DFT results

When GaAl6BN8 [F-43m] is calculated with PBEsol, the K$_{0}$ is 211 GPa. When CaSn$_{2}$Te$_{3}$ [#71] is calculated with PET-OMat-S (machine-learned potential), the average volume per atom is 33.2 A^3/atom.